DFT results

| Formula | Method | Remark | Result |
|---|---|---|---|
| CH3C(CH2)NH2 adsorbed on η2-CuAl(001) terminated by Al and Cu (axes b < c < a) | rev-vdW-DF2 | - | vibrational zero-point energy change accompanying adsorption 0.04 eV; Bader charge on the adsorbate (net) -1.44 e; adsorption-induced work function shift Δφ for a surface area of 1.23 nm² per adsorbate -0.36 eV; largest harmonic frequency of the adsorbed species 3329 cm⁻¹ |
| TiF3(ads) on the mixed Si–Ti termination of C54-TiSi2(131) (unit cell edges a < b < c) | rev-vdW-DF2 | - | vibrational zero-point energy change accompanying adsorption 0.04 eV; Bader charge on the adsorbate (net) -0.28 e; adsorption-induced work function shift Δφ for a surface area of 1.11 nm² per adsorbate 0.48 eV; largest harmonic frequency of the adsorbed species 675 cm⁻¹ |
| BH2I(ads) on Mo(111) | rev-vdW-DF2 | some starts fell apart, so it may be short-lived | vibrational zero-point energy change accompanying adsorption 0.02 eV; Bader charge on the adsorbate (net) -0.08 e; adsorption-induced work function shift Δφ for a surface area of 1.2 nm² per adsorbate -0.24 eV; largest harmonic frequency of the adsorbed species 2697 cm⁻¹ |
| surface-bound CH3C(CH3)NH on aluminum-terminated NiAl(100) | rev-vdW-DF2 | - | vibrational zero-point energy change accompanying adsorption 0.01 eV; Bader charge on the adsorbate (net) -1.60 e; adsorption-induced work function shift Δφ for a surface area of 1.0 nm² per adsorbate -0.50 eV; largest harmonic frequency of the adsorbed species 3252 cm⁻¹ |
| surface-bound SiFI3 on (210)-oriented HfSi (silicon termination, axial lengths b < c < a) | rev-vdW-DF2 | an adsorbate has partly split; some starts fell apart, so it may be short-lived | vibrational zero-point energy change accompanying adsorption -0.02 eV; Bader charge on the adsorbate (net) -0.97 e; adsorption-induced work function shift Δφ for a surface area of 1.07 nm² per adsorbate 0.73 eV; largest harmonic frequency of the adsorbed species 774 cm⁻¹ |
| Pt(111) with adsorbed cyclo-CH2CH2CH2CH2CH2 | rev-vdW-DF2 | - | vibrational zero-point energy change accompanying adsorption -0.07 eV; Bader charge on the adsorbate (net) 0.09 e; adsorption-induced work function shift Δφ for a surface area of 1.29 nm² per adsorbate -0.57 eV; largest harmonic frequency of the adsorbed species 2998 cm⁻¹ |